| formula | system | theory | remark | result |
|---|---|---|---|---|
| fluorine occupying one sulfur site in a single layer of 2H-WS2 in vacuum with both in-plane lattice constants reduced by 2% | - | HSE | such sites, shapes and spins missed their lab check | net spin moment (charge -1) 0.0 μB; distance from the F atom to its nearest neighbour, W (charge -1) 2.19 Å; Bader charge of the F atom (charge -1) -0.75 e |
| a C vacancy near the interface of SiO2 on the polar faces of 4H-SiC (model 3) | 6.4 Å into the 4H-SiC from interface 1, the Si face, (0001), of 4H-SiC against SiO2, at a site bonded to 4 Si | HSE | one site in one model | net spin moment (charge state +2) 0.00 μB; shortest distance across the vacancy, Si-Si (charge state +2) 3.25 Å |
| one Se atom on free-standing monolayer 1H-WS2 with two S vacancies, one in each face and as close as they can be | at the saddle point for passage through the sheet | RPBE-D3(0) on r2SCAN+rVV10 geometries | bonds of the sheet break open | net spin moment 2 μB |
| substitutional In on an Si site near the amorphous SiO2/amorphous InGaZnO4 interface | d = 5.8 Å from interface 2 into a-SiO2, local coordination 4 × O | HSE | one site in one model | net spin moment (charge state -1) 0.00 μB; length of the In atom's shortest bond, to O (charge state -1) 1.969 Å; intrinsic atomic orbital (IAO) charge of the In atom (charge state -1) 1.35 e |
| Ga_Si defect near the interface of SiO2 with the polar faces of GaN | 2.0 Å deep in a-SiO2 on N-face GaN (000-1), interface 2, 1 N + 3 O neighbours | HSE | one site in one model | net spin moment (charge state 0) 1 μB; length of the Ga atom's shortest bond, to O (charge state 0) 1.763 Å; intrinsic atomic orbital (IAO) charge of the Ga atom (charge state 0) 1.18 e; largest Hirshfeld spin of one atom, on N (charge state 0) 0.73 μB |
| Si dangling bond (backed by three O) with As in place of the Si near the interface of SiO2 on Si0.75Ge0.25(110) strained to Si | a-SiO2 side of interface 2, d = 4.3 Å | HSE | one site in one model | net spin moment (charge state 0) 0.00 μB; length of the As atom's shortest bond, to O (charge state 0) 1.735 Å; intrinsic atomic orbital (IAO) charge of the As atom (charge state 0) 1.36 e |
| one H atom on free-standing graphene with a 21.8° tilt boundary of pentagons and heptagons | at the transition state for passing through | RPBE-D3(0) on r2SCAN+rVV10 geometries | bonds of the sheet break open | net spin moment 1 μB |
| interstitial O near the a-La2O3/a-SiO2 interface | within amorphous La2O3, 1.8 Å off interface 1, attached to 4 La in charge state q = +2, to 4 La in charge state q = -2 | HSE | one site in one model; the defect moves or rebonds away from this site | net spin moment (charge state +1) 1 μB; length of the O atom's shortest bond, to La (charge state +1) 2.266 Å; intrinsic atomic orbital (IAO) charge of the O atom (charge state +1) -0.75 e; largest Hirshfeld spin of one atom, on O (charge state +1) 0.47 μB |